compound & system & functional & remark & ⁷¹Ga quadrupolar coupling constant C_Q [MHz] \\
\hline
amorphous multicomponent oxide with In, Ga and Zn cations in a mole ratio of 1:2:1 & Ga atom (bonded to 4 O; 3.44 Å from the defect) at an O vacancy holding one H (charge -1; as H on metal; the missing O was bonded to 1 In, 2 Ga and 1 Zn; nearest metals Ga at 1.6 Å, In at 1.8 Å, Ga at 2.1 Å, Zn at 2.6 Å and Zn at 3.6 Å) & LAK on r2SCAN geometries & such values missed their lab check; a learned potential made the glass; metals trap two of the electrons, and in HSE06 such forms are almost never as stable as charge +1 & -24.3 \\